Calculated properties

With LAK on r2SCAN geometries, we obtain for a Zn atom (bonded to 4 O at 1.96 to 2.02 Å) in a-InGaZnO₄ (cooling rate 270 K/ps) (no defects, quench #1) (remark: such values missed their lab check; a learned potential made the glass) a ⁶⁷Zn quadrupolar coupling constant C_Q of 19.7 MHz.